r2SCAN meta-GGA run on tetragonal CsZn4P3 [No. 123] finished: nearest neighbours (Zn–P) = 2.39 Å, nearest neighbours (Cs–P) = 3.72 Å
r2SCAN meta-GGA run on orthorhombic Ba2Ga2O5 [No. 74] finished: nearest neighbours (Ga–O) = 1.83 Å, nearest neighbours (Ba–O) = 2.61 Å
r2SCAN meta-GGA run on rock-salt GeSe finished: nearest neighbours (Ge–Se) = 2.81 Å
r2SCAN meta-GGA run on monoclinic Cu2CdGeTeS3 [No. 8] finished: nearest neighbours (Ge–S) = 2.27 Å, nearest neighbours (Cu–S) = 2.29 Å, nearest neighbours (Cd–S) = 2.55 Å, nearest neighbours (Ge–Te) = 2.56 Å
r2SCAN meta-GGA run on cubic GeV4S8 [No. 216] finished: nearest neighbours (Ge–S) = 2.27 Å, nearest neighbours (V–S) = 2.30 Å
r2SCAN+U run on monoclinic CeB4O6(OH)2Cl [No. 9] finished: nearest neighbours (H–O) = 0.97 Å, nearest neighbours (B–O) = 1.35 Å, nearest neighbours (H–Cl) = 2.29 Å, nearest neighbours (Ce–O) = 2.48 Å
r2SCAN meta-GGA run on hexagonal BaGa4O7 [No. 176] finished: nearest neighbours (Ga–O) = 1.85 Å, nearest neighbours (Ba–O) = 2.83 Å
r2SCAN+rVV10 run on orthorhombic Ba2GeS4 [No. 62] finished: nearest neighbours (Ge–S) = 2.19 Å, nearest neighbours (Ba–S) = 3.11 Å
r2SCAN+rVV10 run on orthorhombic Sr2HfS4 [No. 55] finished: nearest neighbours (Hf–S) = 2.50 Å, nearest neighbours (Sr–S) = 2.90 Å
r2SCAN meta-GGA run on tetragonal AgBiF4 [No. 123] finished: nearest neighbours (Bi–F) = 2.38 Å, nearest neighbours (Ag–F) = 2.54 Å
r2SCAN meta-GGA run on cubic Ca6GeO8 [No. 225] finished: nearest neighbours (Ge–O) = 1.97 Å, nearest neighbours (Ca–O) = 2.35 Å
r2SCAN meta-GGA run on monoclinic CsNb(PO4)2 [No. 12] finished: nearest neighbours (P–O) = 1.48 Å, nearest neighbours (Nb–O) = 1.94 Å, nearest neighbours (Cs–O) = 3.17 Å
r2SCAN meta-GGA run on cubic Ca4Mg4Fe3H22 [No. 215] finished: nearest neighbours (Fe–H) = 1.57 Å, nearest neighbours (Mg–H) = 1.84 Å, nearest neighbours (Ca–H) = 2.35 Å
r2SCAN+rVV10 run on triclinic Tl2SiSe3 [No. 2] finished: nearest neighbours (Si–Se) = 2.23 Å, nearest neighbours (Tl–Se) = 3.07 Å
r2SCAN meta-GGA run on tetragonal LaRhP [No. 109] finished: nearest neighbours (Rh–P) = 2.39 Å, nearest neighbours (La–Rh) = 3.12 Å
r2SCAN meta-GGA run on cubic GaAl3P4 [No. 215] finished: nearest neighbours (Al–P) = 2.37 Å, nearest neighbours (Ga–P) = 2.37 Å
r2SCAN meta-GGA run on orthorhombic BaTiOF4 [No. 57] finished: nearest neighbours (Ti–F) = 1.85 Å, nearest neighbours (Ti–O) = 1.85 Å, nearest neighbours (Ba–F) = 2.68 Å
r2SCAN meta-GGA run on orthorhombic BaAl2O4 [No. 40] finished: nearest neighbours (Al–O) = 1.75 Å, nearest neighbours (Ba–O) = 2.75 Å
r2SCAN+rVV10 run on rhombohedral MgIn2Se4 [No. 166] finished: nearest neighbours (In–Se) = 2.50 Å, nearest neighbours (Mg–Se) = 2.71 Å
r2SCAN meta-GGA run on TlAgS [Pnma] finished: nearest neighbours (Ag–S) = 2.51 Å, nearest neighbours (Tl–S) = 3.13 Å
r2SCAN meta-GGA run on monoclinic SrSi(PO4)2 [No. 12] finished: nearest neighbours (P–O) = 1.51 Å, nearest neighbours (Si–O) = 1.72 Å, nearest neighbours (Sr–O) = 2.60 Å
r2SCAN+U run on Y2MoO5 [Pnma] finished: nearest neighbours (Mo–O) = 2.07 Å, nearest neighbours (Y–O) = 2.33 Å
r2SCAN+rVV10 run on Ca6N2Te3 [R-3c] finished: nearest neighbours (Ca–N) = 2.37 Å, nearest neighbours (Ca–Te) = 3.21 Å
r2SCAN+rVV10 run on monoclinic LaBiS3 [No. 11] finished: nearest neighbours (Bi–S) = 2.72 Å, nearest neighbours (La–S) = 2.86 Å
r2SCAN meta-GGA run on monoclinic Lu2ZnO4 [No. 12] finished: nearest neighbours (Zn–O) = 1.84 Å, nearest neighbours (Lu–O) = 2.17 Å
r2SCAN+U run on hexagonal Ca2V3O8 [No. 173] finished: nearest neighbours (V–O) = 1.77 Å, nearest neighbours (Ca–O) = 2.16 Å
r2SCAN+rVV10 run on hexagonal LaHBr2 [No. 194] finished: nearest neighbours (La–H) = 2.36 Å, nearest neighbours (La–Br) = 3.07 Å
r2SCAN+rVV10 run on orthorhombic RbDyZnTe3 [No. 63] finished: nearest neighbours (Zn–Te) = 2.63 Å, nearest neighbours (Dy–Te) = 3.07 Å, nearest neighbours (Rb–Te) = 3.65 Å
r2SCAN meta-GGA run on orthorhombic InTe2O5F [No. 20] finished: nearest neighbours (Te–O) = 1.86 Å, nearest neighbours (In–O) = 2.11 Å, nearest neighbours (In–F) = 2.14 Å
r2SCAN meta-GGA run on triclinic BaCuP2O7 [No. 2] finished: nearest neighbours (P–O) = 1.49 Å, nearest neighbours (Cu–O) = 1.94 Å, nearest neighbours (Ba–O) = 2.70 Å
r2SCAN meta-GGA run on C54 RuAl2 finished: nearest neighbours (Ru–Al) = 2.57 Å
r2SCAN meta-GGA run on monoclinic Tb2Cu(SO4)2(OH)4 [No. 14] finished: nearest neighbours (H–O) = 0.97 Å, nearest neighbours (S–O) = 1.45 Å, nearest neighbours (Cu–O) = 1.95 Å, nearest neighbours (Tb–O) = 2.34 Å